Calculations on the Al_In-Ga_In complex in bixbyite In2O3 in Ia-3 (charge +1, spin 1/2, on the In site with 6 O at a mean 2.18 Å and the In site with 6 O at a mean 2.19 Å, about C1 symmetry, nucleus: In with 6 O at 2.12 to 2.35 Å, 2.35 Å from the atom with the most spin) with r2SCAN on HSE06 geometries (remark: the isotropic part lacks core polarization) yield a ¹¹⁵In isotropic hyperfine constant of -36.8 MHz and an anisotropic ¹¹⁵In hyperfine interaction constant b (A∥ = a + 2b) of -2.16 MHz.